Computed values

Compound	Case	Method	Remark	C-H distance in the transition state (breaking bond) [Å]	Magnitude of the transition state's imaginary frequency (rigid slab) [cm-1]	Net Bader charge on the adsorbate in the transition state [e]	Zero-point correction to the forward barrier [eV]
reaction EtCpH* → (EtCp)* + H* on Si-terminated NiSi2(111) precovered with 13.0 Si per nm²	1.15 nm² cell, EtCpH: 1-ethylcyclopentadiene	rev-vdW-DF2	the barrier may be too high, as the path starts above the reactants' lowest state; the surface itself rearranges	1.35	648	-0.62	-0.20